First-principles data

formula	case	functional	remark	σ_n (direct multiphonon, 300 K, q = +1) [cm²]	σ_n (direct multiphonon, 150 K, q = +1) [cm²]	σ_n (direct multiphonon, 450 K, q = +1) [cm²]	direct multiphonon electron capture coefficient at 300 K for the defect in charge state +1 [cm³/s]	activation energy of the electron capture cross-section near 300 K, charge state +1 [eV]
m-HfO2	H at an interstitial site (H_{i}), total magnetic moment 0 μB for q = +1 and 1 μB for q = 0, metastable configuration at q = 0	HSE06 + one-dimensional multiphonon theory	one charge is never the lowest (negative U); from an extrapolated curve; near or past the s-wave limit, so it only shows fast capture; such values missed their lab check badly, and real capture can be far faster	6.4e-14	4.9e-14	7.7e-14	6e-07	0.01